r2SCAN gives rhombohedral YGa₃O₆ (#146) (remark: doubtful: it includes the strain energy of another functional's geometry) a ΔH_mix relative to Y₂O₃ (R-3c) and Ga₂O₃ (R-3c) of 46.80 meV atom⁻¹.